r2SCAN on r2SCAN+rVV10 geometries gives a surface W atom (bonded to 10 W, and to O of the adsorbate; 0.1 Å above the adsorbate-free surface's top heavy atom; one of 3 alike) beside intact adsorbed EtCOOH on bare W(110) slab (areal coverage of 0.88 per square nanometer) a ground-state q_Bader(W) of 0.25 e, a final-state partial charge on W from Bader analysis, including the charge of the core hole of -0.31 e and a difference between the highest and lowest initial-state W 4f7/2 shifts of like atoms of 0.06 eV.